crystal & space group & case & theory & remark & result \\
\hline
amorphous SiO$_2$ surface with an OH density of 4.1 nm⁻² & - & reaction O-H* + O-WF5* → (O)2WF4* + HF (later ligand exchange; following O-H* + WF6 → O-WF5* + HF; the grafted W is bonded to one O of the surface), 1.45 nm² cell & transition-state theory on rev-vdW-DF2//r2SCAN+rVV10 & r2SCAN+rVV10 missed its lab check on barriers; one patch of a glass that a learned potential made & log10 of the rate constant in s⁻¹ at 100 °C -1.8; log10 of the rate constant in s⁻¹ at 200 °C 0.8; log10 of the rate constant in s⁻¹ at 300 °C 2.4; log10 of the rate constant in s⁻¹ at 400 °C 3.6 \\
freestanding Hf$_{0.5}$Zr$_{0.5}$O$_2$ membrane with ($\bar{1}$11) faces and 5 cation layers, derived from the monoclinic P21/c polymorph & - & Hf and Zr in alternate planes, at -3% biaxial strain, bare & PBEsol on r2SCAN+rVV10 geometries & not checked against measurements & surface formation energy (mean of both faces, relative to the equally strained crystal) 1.01 J/m^2; total energy minus that of the strain-free bulk P21/c structure 341.9 meV per cation; total energy of the uncleaved crystal at matching strain relative to that of undeformed monoclinic bulk (space group P21/c) 80.7 meV per cation; magnitude of the vacuum-level step across the film 0.07 eV \\
AlH(acac)/Co(0001) & - & acac: acetylacetonate & optB88-vdW//rev-vdW-DF2 & the same calculation in rev-vdW-DF2 missed its lab check & E$_f$ (vs. Al(s), CH$_4$(g), H$_2$O(g), H$_2$(g)) 1.64 eV \\
first transition state in the aqueous cleavage of the Si-N bond of Si(OH)2-NH in the ring Si(OH)2NH(SiH2NH) (a cluster model of silicon nitride) by acid hydrolysis with H3O⁺ & - & 3 further explicit waters, etchant at 1 mol/L, associative path; at this point: Si-O forms & ωB97M-V/SMD//B3LYP-D4 & - & Wiberg bond order between the central Si and the leaving N 0.79; IAO charge on the central Si atom 1.85 e; IAO charge on the leaving N -1.19 e; Si-O Wiberg bond order (forming bond) 0.12 \\
a-SiC:H (42 at.% H, Si$_{40}$C$_{44}$H$_{60}$) & - & one NH3 molecule, at one cell's lowest site, centred 2.42 Å from the nearest atom of the undisturbed glass, closest contact H to H 1.77 Å & rev-vdW-DF2 on r2SCAN+rVV10 geometries & not checked against measurements; the glass is a bond-switching model & solution energy E$_{sol}$ (gas-phase reference, negative = bound) -0.32 eV \\
wurtzite AlN & P63mc & Ru on Al's site, net spin 2 μB at charge -1 and 3 μB at charge -2 & HISS + one-dimensional multiphonon theory with HSE06 coupling & the spin is unsure; a lower electronic state was found; the carrier changes its orbital on the way; other routes probably dominate; such values missed their lab check badly, and real capture can be far faster & electron capture cross section by direct multiphonon emission at 300 K for the defect in charge state -1 1.9e-22 cm² \\
CNC(CH₃)NC* dissociation to CNC(CH₂)NC* + H* at the (0001) surface of ruthenium & - & - & optB88-vdW//rev-vdW-DF2 & the same calculation in rev-vdW-DF2 missed its lab check & forward barrier E$_a$,fwd, referenced to the adsorbed reactant 1.04 eV \\
SrTiO$_3$ (perovskite, 8 f.u. cell, 4 Ca in place of Sr) & - & one quasi-random cell, (110) film at +2% biaxial strain, space group P1 & r2SCAN+rVV10 & not checked against measurements; for one orientation of the dopants & O contribution to the valence band maximum 0.98; Ti character of the CBM 0.92; O character of the CBM 0.05 \\